First-principles data

* TiH(NH)F* → Ti(NH)F* + H* on N/Ti-terminated TiN(100): RPBE//rev-vdW-DF2 (remark: this method puts whole depositions too far uphill) reaction energy (each species adsorbed separately) 1.03 eV